Computed values

LDA predicts that Co (Fm3̄m) (ε = -3% along [001], all other strain components zero) has a net magnetization of 1.46 μB/atom. When unstrained Co (fcc, Fm-3m) is measured, the saturation moment per atom is 1.7 μB (bulk phase value).
LAK gives hedenbergite (CaFeSi₂O₆) (AFM, alternating (001) planes) a net magnetization of 0.00 μB/atom.
r²SCAN gives Pr₂Zr₂O₅S₂ (I4/mmm) a net magnetization of 0.36 μB/atom.
LDA gives intermetallic Fe₅Ir (Cmmm) (under 7.5 GPa) a net magnetization of 2.03 μB/atom.